First-principles data

compound & space group & case & method & linear thermal expansivity at 300 K by molecular dynamics using a universal machine-learned force field [ppm/K] \\
\hline
NbMo3O11 & Cm & temperature: 1200 & PET-MAD, by classical dynamics at 300 K & 2.9 \\
LuPaRh2 & P21/c & temperature: 1200 & PET-MAD, by classical dynamics at 300 K & 11.0 \\
cubic CsAlTiO4 & #216 & temperature: 1200 & PET-MAD, by classical dynamics at 300 K & -1.7 \\
Sc2Pt2In & P4/mbm & temperature: 1200 & PET-MAD, by classical dynamics at 300 K & 14.0 \\
orthorhombic KRh2GeP & #62 & temperature: 1200 & PET-MAD, by classical dynamics at 300 K & 19.5 \\
cubic boron oxide & #199 & temperature: 1200 & PET-MAD, by classical dynamics at 300 K & 16.7 \\
monoclinic GeNb2O7 & #15 & temperature: 1600 & PET-MAD, by classical dynamics at 300 K & 9.9 \\
orthorhombic TiVB3 & #51 & temperature: 1600 & PET-MAD, by classical dynamics at 300 K & 9.8 \\